## NaMgSb (F-43m, cubic)
MACE-MPA-0 (machine-learned potential) results
aggregate compressional wave velocity V<sub>P</sub>: 4.318 km s⁻¹
polycrystalline transverse sound velocity: 2.210 km s⁻¹
Θ<sub>D</sub> (elastic): 243.2 K

## In<sub>4</sub>Te<sub>3</sub>S (Pm, monoclinic)
r²SCAN results
remark: doubtful: it relaxed to a cell whose proportions differ from the given one's by over 8%
aggregate compressional wave velocity V<sub>P</sub>: 2.682 km s⁻¹
polycrystalline transverse sound velocity: 1.625 km s⁻¹
Θ<sub>D</sub> (elastic): 169.0 K

## LuInSi<sub>2</sub>O<sub>7</sub> (C2, monoclinic)
GGA-PBEsol results
aggregate compressional wave velocity V<sub>P</sub>: 6.510 km s⁻¹
polycrystalline transverse sound velocity: 3.346 km s⁻¹
Θ<sub>D</sub> (elastic): 483.2 K

## MgGeAsP (I2<sub>1</sub>2<sub>1</sub>2<sub>1</sub>, orthorhombic)
r²SCAN results
aggregate compressional wave velocity V<sub>P</sub>: 5.489 km s⁻¹
polycrystalline transverse sound velocity: 2.992 km s⁻¹
Θ<sub>D</sub> (elastic): 348.1 K

## SrCaBi<sub>3</sub> (C2/c, monoclinic)
GGA-PBEsol results
aggregate compressional wave velocity V<sub>P</sub>: 2.855 km s⁻¹
polycrystalline transverse sound velocity: 1.475 km s⁻¹
Θ<sub>D</sub> (elastic): 153.4 K

## LaY<sub>2</sub>Rh<sub>3</sub>C<sub>6</sub> (C2, monoclinic)
GGA-PBEsol results
remark: doubtful: it relaxed to a cell whose proportions differ from the given one's by over 8%
aggregate compressional wave velocity V<sub>P</sub>: 6.014 km s⁻¹
polycrystalline transverse sound velocity: 3.215 km s⁻¹
Θ<sub>D</sub> (elastic): 448.4 K

## KSrHgP (F-43m)
PET-MAD-S 1.6 (machine-learned potential) results
aggregate compressional wave velocity V<sub>P</sub>: 3.322 km s⁻¹
polycrystalline transverse sound velocity: 1.868 km s⁻¹
Θ<sub>D</sub> (elastic): 202.8 K

## TiMnRhGe (F-43m, cubic)
DFT-LDA results
aggregate compressional wave velocity V<sub>P</sub>: 6.540 km s⁻¹
polycrystalline transverse sound velocity: 3.450 km s⁻¹
Θ<sub>D</sub> (elastic): 492.6 K

## Co<sub>4</sub>ZrTaSi<sub>4</sub> (Cmmm, orthorhombic)
HSE results
aggregate compressional wave velocity V<sub>P</sub>: 7.073 km s⁻¹
polycrystalline transverse sound velocity: 4.103 km s⁻¹
Θ<sub>D</sub> (elastic): 581.2 K

## Sn<sub>3</sub>Si<sub>5</sub>GeC<sub>3</sub> (Cm, monoclinic)
GGA-PBEsol results
aggregate compressional wave velocity V<sub>P</sub>: 6.375 km s⁻¹
polycrystalline transverse sound velocity: 3.738 km s⁻¹
Θ<sub>D</sub> (elastic): 469.8 K

## Sr<sub>3</sub>GaO (Pm-3m, cubic)
PET-OMAD-S (machine-learned potential) results
aggregate compressional wave velocity V<sub>P</sub>: 4.258 km s⁻¹
polycrystalline transverse sound velocity: 2.575 km s⁻¹
Θ<sub>D</sub> (elastic): 285.9 K

## NbTaW<sub>2</sub>Si<sub>2</sub> (Fmm2, orthorhombic)
GGA-PBEsol results
aggregate compressional wave velocity V<sub>P</sub>: 5.669 km s⁻¹
polycrystalline transverse sound velocity: 3.060 km s⁻¹
Θ<sub>D</sub> (elastic): 411.9 K

## Zn4Te3Se (Cm)
GGA-PBEsol results
aggregate compressional wave velocity V<sub>P</sub>: 2.826 km s⁻¹
polycrystalline transverse sound velocity: 1.313 km s⁻¹
Θ<sub>D</sub> (elastic): 139.5 K

## TaRuCoZn (F-43m, cubic)
SevenNet-l3i5 (machine-learned potential) results
aggregate compressional wave velocity V<sub>P</sub>: 5.053 km s⁻¹
polycrystalline transverse sound velocity: 2.050 km s⁻¹
Θ<sub>D</sub> (elastic): 286.4 K

## SrMg2Zn2 (C2/m)
GGA-PBEsol results
aggregate compressional wave velocity V<sub>P</sub>: 3.899 km s⁻¹
polycrystalline transverse sound velocity: 1.996 km s⁻¹
Θ<sub>D</sub> (elastic): 229.6 K

## CaYIr4 (F-43m)
PET-OMat-S (machine-learned potential) results
aggregate compressional wave velocity V<sub>P</sub>: 4.450 km s⁻¹
polycrystalline transverse sound velocity: 2.255 km s⁻¹
Θ<sub>D</sub> (elastic): 286.4 K

## Sc<sub>4</sub>Se<sub>3</sub>S (Pm-3m, cubic)
DFT-LDA results
aggregate compressional wave velocity V<sub>P</sub>: 5.867 km s⁻¹
polycrystalline transverse sound velocity: 3.233 km s⁻¹
Θ<sub>D</sub> (elastic): 405.9 K

## Ce<sub>2</sub>Co<sub>2</sub>Si<sub>3</sub>Ge<sub>3</sub> (C2, monoclinic)
GGA-PBEsol results
aggregate compressional wave velocity V<sub>P</sub>: 5.501 km s⁻¹
polycrystalline transverse sound velocity: 3.079 km s⁻¹
Θ<sub>D</sub> (elastic): 400.7 K

## Pt<sub>10</sub>GaSn (P-1, triclinic)
GGA-PBEsol results
aggregate compressional wave velocity V<sub>P</sub>: 4.091 km s⁻¹
polycrystalline transverse sound velocity: 1.661 km s⁻¹
Θ<sub>D</sub> (elastic): 225.5 K

## In3Al3P5Sb (Cm)
GGA-PBEsol results
aggregate compressional wave velocity V<sub>P</sub>: 5.347 km s⁻¹
polycrystalline transverse sound velocity: 2.914 km s⁻¹
Θ<sub>D</sub> (elastic): 334.9 K

## Y<sub>2</sub>Cu<sub>3</sub>In (Cm, monoclinic)
GGA-PBEsol results
aggregate compressional wave velocity V<sub>P</sub>: 4.156 km s⁻¹
polycrystalline transverse sound velocity: 1.911 km s⁻¹
Θ<sub>D</sub> (elastic): 240.7 K

## LaPtSb (F-43m)
optB88-vdW results
aggregate compressional wave velocity V<sub>P</sub>: 3.661 km s⁻¹
polycrystalline transverse sound velocity: 1.790 km s⁻¹
Θ<sub>D</sub> (elastic): 198.2 K

## Pt<sub>8</sub>Pd<sub>3</sub>Au (C2/m, monoclinic)
GGA-PBEsol results
aggregate compressional wave velocity V<sub>P</sub>: 4.239 km s⁻¹
polycrystalline transverse sound velocity: 1.852 km s⁻¹
Θ<sub>D</sub> (elastic): 252.2 K

## ZnLaScCd (F-43m)
PET-OMat-S (machine-learned potential) results
aggregate compressional wave velocity V<sub>P</sub>: 3.469 km s⁻¹
polycrystalline transverse sound velocity: 1.604 km s⁻¹
Θ<sub>D</sub> (elastic): 183.8 K

## V<sub>6</sub>WSi (Pm-3, cubic)
PET-OMat-S (machine-learned potential) results
aggregate compressional wave velocity V<sub>P</sub>: 6.213 km s⁻¹
polycrystalline transverse sound velocity: 3.096 km s⁻¹
Θ<sub>D</sub> (elastic): 432.5 K

## Zr<sub>4</sub>Ta<sub>4</sub>Ag<sub>3</sub>Au (I4mm, tetragonal)
GGA-PBEsol results
aggregate compressional wave velocity V<sub>P</sub>: 4.331 km s⁻¹
polycrystalline transverse sound velocity: 2.160 km s⁻¹
Θ<sub>D</sub> (elastic): 272.2 K

## SrCa2Mg6N6 (P-31m)
GGA-PBEsol results
aggregate compressional wave velocity V<sub>P</sub>: 7.949 km s⁻¹
polycrystalline transverse sound velocity: 4.827 km s⁻¹
Θ<sub>D</sub> (elastic): 667.4 K

## Ag<sub>4</sub>Br<sub>2</sub>I<sub>5</sub>Cl (Cm, monoclinic)
rVV10 results
aggregate compressional wave velocity V<sub>P</sub>: 2.396 km s⁻¹
polycrystalline transverse sound velocity: 1.112 km s⁻¹
Θ<sub>D</sub> (elastic): 117.6 K

## GaAs<sub>2</sub> (Pa-3, cubic)
r²SCAN results
aggregate compressional wave velocity V<sub>P</sub>: 4.449 km s⁻¹
polycrystalline transverse sound velocity: 2.442 km s⁻¹
Θ<sub>D</sub> (elastic): 296.2 K

## AlIn<sub>3</sub>AsSb<sub>3</sub> (Cm, monoclinic)
GGA-PBEsol results
aggregate compressional wave velocity V<sub>P</sub>: 3.856 km s⁻¹
polycrystalline transverse sound velocity: 2.104 km s⁻¹
Θ<sub>D</sub> (elastic): 221.4 K

## Na<sub>2</sub>CdGeSe<sub>3</sub>S (Cm, monoclinic)
GGA-PBEsol results
aggregate compressional wave velocity V<sub>P</sub>: 3.156 km s⁻¹
polycrystalline transverse sound velocity: 1.641 km s⁻¹
Θ<sub>D</sub> (elastic): 192.5 K

## In<sub>2</sub>AlGaN<sub>3</sub>Sb (Pm, monoclinic)
GGA-PBEsol results
aggregate compressional wave velocity V<sub>P</sub>: 5.076 km s⁻¹
polycrystalline transverse sound velocity: 2.557 km s⁻¹
Θ<sub>D</sub> (elastic): 333.6 K